crystal; case; functional; remark; result
bare α-Al2O3(0001); C atom (bonded to 3 F and C) of intact adsorbed CF3COOH, coverage 0.73 per nm²; r2SCAN+rVV10; "at best metastable, as a reacted form is lower; a bond of the surface opens"; "shortest bond length C-F 1.30 Å; longest bond length C-F 1.49 Å; bond length C-C 1.56 Å; height above the adsorbate-free surface's top heavy atom 2.5 Å"
adsorbate-free Ir(111); C atom (bonded to 2 F, and to 2 Ir of the surface) of intact adsorbed CF2, coverage = 0.98/nm2; r2SCAN+rVV10; -; "shortest bond length C-F 1.35 Å; longest bond length C-F 1.36 Å; bond length C-Ir (to the surface) 2.06 Å; height above the adsorbate-free surface's top heavy atom 1.7 Å"
α-cristobalite SiO₂(101) surface with 2.4 OSi(CH3)3 and 2.4 OH groups per nm²; "C atom (in C2HF3O2; bonded to 3 F and C) of reacted CF3COOH (turned into C3H4F3O2 (with CH3 from the slab, on Si)), coverage = 0.61/nm2"; r2SCAN+rVV10; "one of several forms of this termination; other products may be lower"; "shortest bond length C-F 1.34 Å; longest bond length C-F 1.35 Å; bond length C-C 1.55 Å; height above the adsorbate-free surface's top heavy atom 0.1 Å"
clean NiSi(010) (Pnma setting, b the shortest axis); C atom (bonded to 2 F, and to 2 Si of the surface) of intact adsorbed CF2, coverage = 0.89/nm2; r2SCAN+rVV10; "the thin slab distorts; the surface is metastable, as it has a lower form; at best metastable, as a reacted form is lower; a bond of the surface opens"; "shortest bond length C-F 1.35 Å; longest bond length C-F 1.41 Å; shortest bond length C-Si (to the surface) 1.99 Å; longest bond length C-Si (to the surface) 2.00 Å; height above the adsorbate-free surface's top heavy atom 1.3 Å"
bare, unpassivated (101) surface of the anatase polymorph of TiO₂; "C atom (in C5HF6O2; bonded to 3 F and C; one of 2 alike) of reacted hexafluoroacetylacetone (enol) (split into C5HF6O2 (on Ti) and H (on O)), coverage = 0.86/nm2"; r2SCAN+rVV10; other products may be lower; "shortest bond length C-F 1.33 Å; longest bond length C-F 1.35 Å; bond length C-C 1.55 Å; height above the adsorbate-free surface's top heavy atom 3.1 Å"
clean (110) surface of RuAl; "C atom (in C4F3; bonded to 2 F and C) of reacted hexafluorobutadiene (split into 3 × F (on Al and Ru) and C4F3 (on Al and Ru)), coverage = 1.00/nm2"; r2SCAN+rVV10; other products may be lower; "shortest bond length C-F 1.31 Å; longest bond length C-F 1.33 Å; bond length C-C 1.33 Å; height above the adsorbate-free surface's top heavy atom 2.7 Å"
hydroxylated monoclinic HfO₂(1̄11) surface (2.3 terminal OH/nm², 2.3 bridging OH/nm²); "C atom (in C2F3O2; bonded to 3 F and C) of the adsorbed product of the step OH* + CF3COOH → O2CCF3* + H2O, coverage = 0.76/nm2"; r2SCAN+rVV10; the product may have lower forms; "shortest bond length C-F 1.33 Å; longest bond length C-F 1.35 Å; bond length C-C 1.55 Å; height above the adsorbate-free surface's top heavy atom 2.3 Å"
hydroxylated monoclinic ZrO2(-111), with 4.5 bridging OH per nm²; "C atom (in C2F3O2; bonded to 3 F and C) of the adsorbed product of the step OH* + CF3COOH → O2CCF3* + H2O, coverage 0.75 per nm²"; r2SCAN+rVV10; the product may have lower forms; "shortest bond length C-F 1.33 Å; longest bond length C-F 1.35 Å; bond length C-C 1.55 Å; height above the adsorbate-free surface's top heavy atom 2.6 Å"